Cu11Ga3 (Pm), neutral Cu vacancy (site 3 of 6), 28-atom cell, Ga-rich by DFT-PBEsol → defect formation energy 0.85 eV
Al4Rh3Ru (Pmmm), point defect O(i)^0, 32-atom simulation cell, with respect to the elemental phases by SCAN+rVV10 (remark: doubtful: it includes the strain energy of another functional's geometry) → defect formation energy 0.66 eV
Cd4Hg2S5Te (C222), neutral F interstitial, 24-atom cell, from the pure elements by DFT-r2SCAN → defect formation energy -1.76 eV
BiKS2 (P-3m1), point defect Bi(S)^0, 36-atom simulation cell, with respect to the elemental phases by DFT-r2SCAN → defect formation energy 3.04 eV
Mo6V (R-3m), neutral vanadium antisite on the Mo site (next to 8 Mo), supercell size: 28 atoms, chemical potential limit: Mo-rich by r2SCAN+D3(BJ) → defect formation energy 0.16 eV
ThP2S6 (P42/m), point defect O(i)^0, 36-atom simulation cell, with respect to the elemental phases by SOGGA (remark: doubtful: it includes the strain energy of another functional's geometry) → defect formation energy -2.49 eV
Zn6Au3La2 (P31m), point defect Au(Zn)^0 (8-fold site), 33-atom simulation cell, with respect to the elemental phases by BEEF-vdW (remark: doubtful: it includes the strain energy of another functional's geometry) → defect formation energy -0.31 eV
monoclinic BaCO3, point defect V(O)^0 (site 1 of 2), 40-atom simulation cell, with respect to the elemental phases by DFT-r2SCAN → defect formation energy 4.89 eV
SnCaNa2Br6 (R3), point defect H(i)^0, 30-atom simulation cell, with respect to the elemental phases by DFT (LDA) (remark: doubtful: it includes the strain energy of another functional's geometry) → defect formation energy 1.70 eV
SnIn3Cu8 (P3m1), point defect In(Cu)^0 (site 1 of 4), 36-atom simulation cell, with respect to the elemental phases by DFT-PBEsol → defect formation energy 0.86 eV
LaY5Al4 (P4/mmm), neutral Al vacancy (site 1 of 2), 40-atom cell, from the pure elements by DFT-r2SCAN → defect formation energy 1.33 eV
Al9Cu4Pt2 (R3), point defect V(Al)^0 (site 4 of 5), 30-atom simulation cell, with respect to the elemental phases by optB88-vdW (remark: doubtful: it includes the strain energy of another functional's geometry) → defect formation energy 0.83 eV